- GaP (gallium monophosphide), Cd_{Ga}-Si_{Ga} associate, charge 0, atom: Cd with 4 P at 2.49 to 2.53 Å, part of the defect: r2SCAN ΔSCF (remark: such values missed their lab check, which had only other elements; one k-point can split like atoms by about 0.3 eV) Cd 3d core-level shift with respect to Cd_Ga in the -1 charge state 0.35 eV, initial-state term of ΔE_B(Cd 3d) (reference: Cd on the Ga site, defect charge -1) 0.35 eV, core-hole screening contribution to the Cd 3d binding-energy shift with respect to substitutional Cd_Ga with charge -1 0.00 eV
- adsorbate-free Cu(111), C atom (bonded to 3 H and C; one of 2 alike) of intact adsorbed AlMe2(OiPr), adsorbed at a surface density of 0.67 × 10¹⁴ per cm²: r2SCAN ΔSCF on r2SCAN+rVV10 geometries (remark: not checked against measurements) core-level C 1s binding-energy shift (relative to C bonded to 3 H and C in gaseous AlMe2(OiPr), after adding the adsorbate-free surface's work function) -1.11 eV, initial-state part of the C 1s shift (relative to C bonded to 3 H and C in gaseous AlMe2(OiPr), after adding the adsorbate-free surface's work function) 0.95 eV, final-state (screening) part of the C 1s shift (relative to C bonded to 3 H and C in gaseous AlMe2(OiPr), after adding the adsorbate-free surface's work function) -2.06 eV
- C replacing O, plus added H, near the interface of an amorphous Al2O3 layer on amorphous InGa3Zn2O8, 5.9 Å from interface 1 on the amorphous InGa3Zn2O8 side: r2SCAN meta-GGA (remark: one site in one model; includes a wider rearrangement of the stack; an unsure charge correction; the passivant doesn't stay bonded at the defect; its depth differs with its charge; not checked against measurements) E_B, positive when bound, relative to interstitial H 5.5 Å deep in amorphous InGa3Zn2O8, E_F = E_VBM of amorphous InGa3Zn2O8 -0.38 eV, E_b (positive if bound) vs. interstitial H 5.5 Å into amorphous InGa3Zn2O8, E_F at mid-gap of amorphous InGa3Zn2O8 -0.38 eV, binding energy of H relative to interstitial H at 5.5 Å into the amorphous InGa3Zn2O8, positive for bound, E_F at the a-InGa3Zn2O8 CBM -0.38 eV
- wurtzite GaN with Fe on 16.7% of the cation sites, stress-free, one quasi-random Ga40Fe8N48 cell, single domain: r2SCAN+rVV10 (remark: not checked against measurements; an electronic state is unsure) piezoelectric modulus e33 0.78 C/m2, piezoelectric modulus e31 -0.42 C/m2, piezoelectric modulus e15 -0.26 C/m2, piezoelectric modulus e31,f of a laterally clamped film -0.64 C/m2